interstitial O near the interface of amorphous ZrO2 on amorphous SiO2, 0.6 Å into the amorphous ZrO2 from interface 1, bonded to 2 O at charge +2, bonded to 2 Si + 1 Zr at charge -2 / HSE06 (remark: one site in one model; includes a wider rearrangement of the stack; the defect moves or rebonds away from this site; not converged with the cell's size; an unsure charge correction; its depth differs with its charge; this method missed its lab check) / effective correlation energy U for defect charge q = -1 -1.46 eV